Computed values

At the r2SCAN on HSE06 geometries level, substitutional technetium (Tc_C) in cubic diamond (carbon) (charge +1, spin 1, about Td symmetry, nucleus: C with 4 C at 1.53 to 1.55 Å, 4.39 Å from the atom with the most spin, mean of 12 alike) (remark: in a test radical the isotropic part was over 25% off the all-electron value) shows an A_iso(¹³C) of 0.24 MHz and a dipolar ¹³C hyperfine coupling constant T (A∥ = a_iso + 2T) of 0.22 MHz. At the DD-PBE0 on HSE06 geometries level, B on Si's site next to Sc on Si's site in 4H-SiC in P63mc (4H polytype, charge -1, spin 1/2, on the hexagonal site of Si and the quasi-cubic site of Si, about Cs symmetry, nucleus: C with 1 B at 1.74 Å and 3 Si at 1.89 Å, 2.71 Å from the atom with the most spin, mean of 2 alike) shows an A_iso(¹³C) of 14.2 MHz, a dipolar ¹³C hyperfine coupling constant T (A∥ = a_iso + 2T) of 3.01 MHz and an atomic spin population (Voronoi partitioning) of 0.026 electrons.